Calculated properties

| crystal | symmetry | system | theory | calculated direct gap E_g,dir [eV] |
|---|---|---|---|---|
| HfS2 | - | sheet | HSE06 | 3.017 |
| Cd3AlGaSnO8 | Cm | - | RPBE | 0.790 |
| Sc3BN4 | Pm | - | PBEsol | 0.921 |
| ordered Sc0.5In0.5N | No. 123 | at p = 1.5 GPa | PBE | 0.721 |